Computed values

At the BEEF-vdW level, an In atom occupying a Zn lattice site in MgZn<sub>2</sub>S<sub>3</sub> (space group Cm) (1/10 substitution) shows a total spin moment m<sub>s</sub> of the cell of 0.924 μ_B and a largest on-site spin moment of 0.232 μ_B.

At the BEEF-vdW level, an Ir atom occupying a Ga lattice site in 2H beta-GaSe (1/16 substitution) (remark: doubtful) shows a total spin moment m<sub>s</sub> of the cell of 0.223 μ_B and a largest on-site spin moment of 0.133 μ_B.

According to r2SCAN, a Fe atom occupying a Ta lattice site (site 2 of 2) in SrTa<sub>4</sub>O<sub>11</sub> (space group P6<sub>3</sub>22) (1/8 substitution) has a total spin moment m<sub>s</sub> of the cell of 3 μ_B and a largest on-site spin moment of 2.451 μ_B.

According to PBEsol, a neutral Ga antisite on the P site (site 2 of 7) in InGa<sub>2</sub>Al<sub>4</sub>P<sub>7</sub> (space group Imm2) (cell size N<sub>atoms</sub> = 28) (remark: doubtful: the moment doesn't fit the electron count, so bands are partly filled on this k-mesh) has a total spin moment m<sub>s</sub> of the cell of 0.999 μ_B and a largest on-site spin moment of 0.171 μ_B.

According to r2SCAN0, a Li atom occupying a S lattice site in GaS (space group R-3m) (1/14 substitution) (remark: doubtful) has a total spin moment m<sub>s</sub> of the cell of 0.495 μ_B and a largest on-site spin moment of 0.054 μ_B.

At the r2SCAN level, a neutral S antisite on the Au site in K<sub>2</sub>AuAsS<sub>4</sub> (space group P2<sub>1</sub>/m) (cell size N<sub>atoms</sub> = 32) shows a total spin moment m<sub>s</sub> of the cell of 1 μ_B and a largest on-site spin moment of 0.282 μ_B.

According to r2SCAN+rVV10, an Ir atom occupying a Si lattice site in ε-FeSi (space group P2<sub>1</sub>3) (x_Ir = 12.5%) (remark: doubtful: the moment doesn't fit the electron count, so bands are partly filled on this k-mesh) has a total spin moment m<sub>s</sub> of the cell of 13.38 μ_B and a largest on-site spin moment of 2.334 μ_B.

At the r2SCAN level, the neutral As vacancy (next to 1 Ga and 3 In) in In<sub>6</sub>GaP<sub>4</sub>As<sub>3</sub> (space group Cm) (cell size N<sub>atoms</sub> = 42) (remark: doubtful: the moment doesn't fit the electron count, so bands are partly filled on this k-mesh) shows a total spin moment m<sub>s</sub> of the cell of 0.875 μ_B and a largest on-site spin moment of 0.094 μ_B.

At the r2SCAN level, the neutral Pd vacancy in CaPdO<sub>3</sub> (space group P6<sub>3</sub>22) (cell size N<sub>atoms</sub> = 30) shows a total spin moment m<sub>s</sub> of the cell of 4.002 μ_B and a largest on-site spin moment of 0.411 μ_B.

At the PBEsol level, the neutral Cd vacancy (site 2 of 3) in Cd<sub>6</sub>S<sub>5</sub>Se (space group P31m) (cell size N<sub>atoms</sub> = 36) (remark: doubtful) shows a total spin moment m<sub>s</sub> of the cell of 0.498 μ_B and a largest on-site spin moment of 0.129 μ_B.

According to PBEsol, Ge substituting for B in LiBH4 (space group Ama2) (1 in 8) has a total spin moment m<sub>s</sub> of the cell of 1 μ_B and a largest on-site spin moment of 0.167 μ_B.

At the r2SCAN level, neutral copper on the thallium site in CuTl2PbN6O12 (space group Fmmm) (44-atom cell) shows a total spin moment m<sub>s</sub> of the cell of 2 μ_B and a largest on-site spin moment of 0.526 μ_B.

According to LDA, a V_Br⁰ center (site 2 of 2) in AgMnBr3 (silver manganese bromide) (space group C2/m) (30-atom cell) (remark: doubtful: the moment doesn't fit the electron count, so bands are partly filled on this k-mesh) has a total spin moment m<sub>s</sub> of the cell of 29.11 μ_B and a largest on-site spin moment of 4.738 μ_B.

At the PBEsol level, a neutral F interstitial defect in Ac<sub>2</sub>ZnMnO<sub>6</sub> (space group C2/m) (cell size N<sub>atoms</sub> = 30) shows a total spin moment m<sub>s</sub> of the cell of 8 μ_B and a largest on-site spin moment of 2.443 μ_B.

According to MS-B86bl, a Bi atom occupying a Te lattice site (site 4 of 6) in CdHgTe<sub>2</sub> (space group P3m1) (1/24 substitution) (remark: doubtful: the moment doesn't fit the electron count, so bands are partly filled on this k-mesh) has a total spin moment m<sub>s</sub> of the cell of 0.673 μ_B and a largest on-site spin moment of 0.109 μ_B.

At the PBEsol+SOC level, a Mn atom occupying a W lattice site in h-WO<sub>3</sub> (space group P6/mmm) (x_Mn = 16.7%) (remark: doubtful: the moment doesn't fit the electron count, so bands are partly filled on this k-mesh) shows a total spin moment m<sub>s</sub> of the cell of 2.65 μ_B, a largest on-site spin moment of 1.826 μ_B and a magnitude of the largest atomic orbital magnetic moment of 0.008 μ_B.

At the optB88-vdW level, a Ge atom occupying an As lattice site in K<sub>2</sub>Ca<sub>2</sub>PAs (space group P4mm) (1/4 substitution) shows a total spin moment m<sub>s</sub> of the cell of 1 μ_B and a largest on-site spin moment of 0.252 μ_B.

At the LDA level, the neutral Sb vacancy (site 1 of 5) in Ga<sub>2</sub>Al<sub>4</sub>AsSb<sub>5</sub> (space group C2) (cell size N<sub>atoms</sub> = 36) (remark: doubtful) shows a total spin moment m<sub>s</sub> of the cell of 0.500 μ_B and a largest on-site spin moment of 0.107 μ_B.

At the r2SCAN+rVV10 level, a Ge atom occupying a Ga lattice site in Co<sub>7</sub>Ga (space group Fm-3m) (1/4 substitution) (remark: doubtful) shows a total spin moment m<sub>s</sub> of the cell of 47.05 μ_B.

At the PBEsol level, a Cr atom occupying a vanadium lattice site in Rb<sub>2</sub>VAs<sub>2</sub> (space group Ibam) (1/6 substitution) (remark: doubtful: it relaxed to a cell whose proportions differ from the given one's by over 8%) shows a total spin moment m<sub>s</sub> of the cell of 7 μ_B and a largest on-site spin moment of 2.092 μ_B.

According to r2SCAN, a Cr atom occupying a Ti lattice site in 1T-TiS<sub>2</sub> (1/9 substitution) (remark: doubtful: the moment doesn't fit the electron count, so bands are partly filled on this k-mesh) has a total spin moment m<sub>s</sub> of the cell of 2.726 μ_B and a largest on-site spin moment of 2.682 μ_B.

At the r2SCAN+D3(BJ)-ATM level, a S atom occupying a N lattice site (site 1 of 4) in GeSiN<sub>2</sub>O (space group Pc) (1/16 substitution) shows a total spin moment m<sub>s</sub> of the cell of 1 μ_B and a largest on-site spin moment of 0.182 μ_B.

At the r2SCAN level, a neutral Rb vacancy in Rb2SeCl6 (space group Fm-3m) (36-atom cell) shows a total spin moment m<sub>s</sub> of the cell of 1 μ_B and a largest on-site spin moment of 0.038 μ_B.

According to PBEsol, Sn substituting for Bi in Ca2ScBiO6 (space group P21/c) (1 in 4) has a total spin moment m<sub>s</sub> of the cell of 1 μ_B and a largest on-site spin moment of 0.118 μ_B.

At the PBEsol level, V substituting for Po in Rb2PoCl6 (space group I4/m) (1 in 4) shows a total spin moment m<sub>s</sub> of the cell of 1.001 μ_B and a largest on-site spin moment of 0.989 μ_B.

According to AK13, the neutral In vacancy in InAlO<sub>2</sub> (space group R-3m) (cell size N<sub>atoms</sub> = 28) (remark: doubtful) has a total spin moment m<sub>s</sub> of the cell of 0.951 μ_B.

At the r2SCAN+rVV10 level, In substituting for Cd (site 2 of 2) in Be2Cd2Zn3S7 (space group Cm) (1 in 6) shows a total spin moment m<sub>s</sub> of the cell of 0.999 μ_B and a largest on-site spin moment of 0.241 μ_B.

According to HSE06, a Zn atom occupying a Pt lattice site (next to 4 Mn and 8 Pt) in YMnPt<sub>6</sub> (space group P4/mmm) (1/24 substitution) (remark: doubtful) has a total spin moment m<sub>s</sub> of the cell of 20.64 μ_B.

According to r2SCAN, a B atom occupying a Zn lattice site in cubic ZnO<sub>2</sub> (1/8 substitution) has a total spin moment m<sub>s</sub> of the cell of 1 μ_B and a largest on-site spin moment of 0.329 μ_B.

At the r2SCAN level, a Hg atom occupying an Al lattice site in SrGaAlS<sub>4</sub> (space group P4/nbm) (1/4 substitution) shows a total spin moment m<sub>s</sub> of the cell of 1 μ_B and a largest on-site spin moment of 0.137 μ_B.

According to r2SCAN, a Sc atom occupying a Sn lattice site in ilmenite-type CaSnO<sub>3</sub> (1/8 substitution) has a total spin moment m<sub>s</sub> of the cell of 1 μ_B and a largest on-site spin moment of 0.160 μ_B.

At the mTASK level, a Ge atom occupying a B lattice site in LiBC<sub>4</sub>N<sub>4</sub> (space group P-43m) (1/4 substitution) shows a total spin moment m<sub>s</sub> of the cell of 1 μ_B and a largest on-site spin moment of 0.132 μ_B.